According to r²SCAN, a Zn atom (bonded to 6 O; to 4 O without the defect; 2.42 Å from the defect) at interstitial H (charge +1; as a hydroxyl; nearest metals Zn at 2.4 Å, In at 2.5 Å, Ga at 2.6 Å, Ga at 2.9 Å and In at 2.9 Å) in amorphous oxide with a metal composition of In:Ga:Zn = 3:1:2 (remark: not checked against measurements; a learned potential made the glass; includes a lasting rearrangement of the glass; without the cell's charged background, about 0.2 eV higher per unit of positive charge; with the core hole its sign may differ) has an initial-state zinc 1s core-electron binding energy minus its mean value in the film without defects of -0.20 eV and a Zn 1s BE shift (initial state only, same atom, defective minus pristine) of -0.35 eV.